Computed values

SOGGA run on PbZnTe2 in P4/mmm finished: lowest optical phonon at the zone centre (negative if imaginary) = -68.32 cm⁻¹
DFT (PBEsol) run on Cd4SnO5 in I4 finished: mean electron effective mass = 0.65 electron masses
MACE-MPA-0 (machine-learned potential) run on rhombohedral PdRh4Si2 in R-3m, #166 finished: shear modulus (Hill average) = 31.68 GPa, Young's modulus (Hill average) = 90.13 GPa, elastic constant C11 = 266.0 GPa, elastic constant C12 = 237.1 GPa, elastic constant C13 = 158.2 GPa, elastic constant C33 = 194.8 GPa
DFT-LDA run on In2GeF4 in I4/mmm finished: hole mass (harmonic mean over directions) = 1.605 m_e
LAK run on cubic AgCs2SbF6 in Fm-3m, #225 finished: onset of strong absorption (10 per μm) = 3.503 eV, reflectance at 589 nm = 8.243 %, refractive index at 589 nm = 1.806, extinction coefficient at 589 nm = 0.000, refractive index at 193 nm = 1.516, extinction coefficient at 193 nm = 0.145
DFT (r2SCAN) run on thortveitite-type Sc2Ge2O7, under 6 GPa pressure finished: computed smallest direct gap = 5.291 eV
DFT (r2SCAN) run on AlB2-type CrB2 finished: net magnetic moment = 0.67 μB per atom
DFT (PBEsol) run on hexagonal GaPdGd in P-62m, #189 (remark: without LO-TO splitting) finished: highest zone-center phonon frequency = 188 cm⁻¹
hybrid DFT (HSE06) run on monoclinic C14H14I6Sn in Cc, #9 finished: computed smallest direct gap = 1.652 eV
MACE-MPA-0 (machine-learned potential) run on trigonal YIn3Sc2Sb6 in P3m1, #156 finished: volume = 28.0 Å³ per atom
DFT (PBEsol) run on monoclinic Zn3NaRbO4 in Cm, #8 finished: computed smallest direct gap = 1.188 eV
HSE03 run on cubic AlYLaMg in P-43m, #215 finished: density of states within about 0.4 eV of the Fermi level = 0.626 states/eV per atom